{"formula": "Te⁻ formation from gaseous Te(OH) by electron attachment with loss of neutral OH", "xc": "ωB97M-V//ωB97X-D3(BJ)", "remark": "not checked against measurements", "reaction threshold energy from thermochemistry at 0 K [eV]": 0.70}
{"formula": "gas-phase dissociative electron attachment e⁻ + MoO2(Me-amd) → MoO(Me-amd) + O⁻", "case": "Me-amd: N,N'-dimethylacetamidinato", "xc": "B2GP-PLYP-D3(BJ)//ωB97X-D3(BJ)", "remark": "not checked against measurements", "reaction threshold energy from thermochemistry at 0 K [eV]": 5.73}
{"formula": "the gas-phase dissociative electron attachment e⁻ + GeEt2Cl2 → GeEt2Cl + Cl⁻", "xc": "ωB97M-V//ωB97X-D3(BJ)", "remark": "not checked against measurements", "reaction threshold energy from thermochemistry at 0 K [eV]": 0.73}
{"formula": "gas-phase dissociative ionization e⁻ + AuMe(PH3) → AuMe + PH3⁺ + 2 e⁻", "xc": "B2GP-PLYP-D3(BJ)//ωB97X-D3(BJ)", "remark": "not checked against measurements", "reaction threshold energy from thermochemistry at 0 K [eV]": 11.19}
{"formula": "gas-phase ion-pair formation e⁻ + GeCl3(OEt) → GeCl3⁻ + OEt⁺ (rearranged) + e⁻", "xc": "r²SCAN-D4//ωB97X-D3(BJ)", "remark": "not checked against measurements", "reaction threshold energy from thermochemistry at 0 K [eV]": 6.08}
{"formula": "ionizing collision of an electron with a free WH₂Cl₃ molecule producing WH₂Cl₂ + Cl⁺ + 2e", "xc": "PBE0-D3(BJ)//ωB97X-D3(BJ)", "remark": "not checked against measurements; a structure keeps a stray imaginary mode", "reaction threshold energy from thermochemistry at 0 K [eV]": 16.58}
{"formula": "the gas-phase ion-pair formation e⁻ + MoHCl2 → MoCl2⁺ + H⁻ + e⁻", "xc": "PBE0-D3(BJ)//ωB97X-D3(BJ)", "remark": "not checked against measurements", "reaction threshold energy from thermochemistry at 0 K [eV]": 10.43}
{"formula": "Cl⁻ production by DEA to gas-phase CClBr₂I with CBr₂I as the neutral fragment", "xc": "PBE0-D3(BJ)//ωB97X-D3(BJ)", "remark": "not checked against measurements", "reaction threshold energy from thermochemistry at 0 K [eV]": -0.75}
{"formula": "gas-phase DEA reaction RhF(OH) + e⁻ → Rh(OH)⁻ + F", "xc": "PBE0-D3(BJ)//ωB97X-D3(BJ)", "remark": "not checked against measurements; a ground state's spin is unsure", "reaction threshold energy from thermochemistry at 0 K [eV]": 3.36}
{"formula": "EI fragmentation SiH(OH) + e⁻ → [OH]⁺ + SiH + 2e⁻ (gas phase)", "xc": "r²SCAN-D4//ωB97X-D3(BJ)", "remark": "not checked against measurements", "reaction threshold energy from thermochemistry at 0 K [eV]": 17.97}
{"formula": "gas-phase dissociative electron attachment e⁻ + SiH2(SMe) → SiH(SMe) + H⁻", "xc": "PBE0-D3(BJ)//ωB97X-D3(BJ)", "remark": "not checked against measurements", "reaction threshold energy from thermochemistry at 0 K [eV]": 1.70}
{"formula": "gas-phase dissociative ionization e⁻ + Mo(CO)(PMe3) → Mo(CO) + PMe3⁺ + 2 e⁻", "xc": "PBE0-D3(BJ)//ωB97X-D3(BJ)", "remark": "not checked against measurements", "reaction threshold energy from thermochemistry at 0 K [eV]": 9.25}